Calculated properties

[r²SCAN] substitutional gold on an tungsten site in a-W64B20N16, mean over sites (remark: a learned potential made the glass): net Bader charge of Au = -0.66 e, atoms-in-molecules (AIM) volume of Au = 17.3 Å³, local magnetic moment of Au = 0 μ_B, nearest-neighbour distance from Au = 2.32 Å
[r²SCAN] an extra Au atom in organosilicate glass (SiCOH) with one methyl group to each Si, charge -1, mean over cells' lowest sites (remark: the glass is a bond-switching model): net Bader charge of Au = -0.30 e, net spin magnetization = 0.0 μ_B
[r²SCAN] interstitial Au in amorphous Ru50Zr50, relaxed from the largest voids, mean over sites (remark: a learned potential made the glass): atoms-in-molecules (AIM) charge on Au at the saddle of the easiest diffusion jump = -1.39 e, volume enclosed by the zero-flux surfaces around Au at the lowest-barrier hop's saddle point = 24.6 Å³, magnetic moment of Au at the saddle point of the lowest-barrier hop = 0 μ_B, closest-atom distance from Au at the transition state of the lowest-barrier diffusion hop = 2.64 Å